Formula & Space group & Theory & Result \\
\hline
BaNi$_4$As$_2$ & No. 166 & r2SCAN & electrons per atom (filled shells, As 4p) 4.1; band centre from the Fermi level (filled shells, As 4p) -4.18 eV \\
Ta$_3$Te$_2$Se$_4$ & No. 156 & r2SCAN+rVV10 & electrons per atom (filled shells, Ta 5d) 3.9; band centre from the Fermi level (filled shells, Ta 5d) -2.78 eV; electrons per atom (filled shells, Te 5s) 1.8; band centre from the Fermi level (filled shells, Te 5s) -11.06 eV; electrons per atom (filled shells, Te 5p) 4.1; band centre from the Fermi level (filled shells, Te 5p) -2.81 eV \\